Computed values

Q: What does DFT-HSE06 give for potassium indium gallium sulfide (K2InGaS4) in Pc, monoclinic (remark: doubtful: it includes the strain energy of another functional's geometry)?
A: The alloy formation enthalpy from the Pna21 parent compounds KInS2 and KGaS2 is 0.210 meV per atom.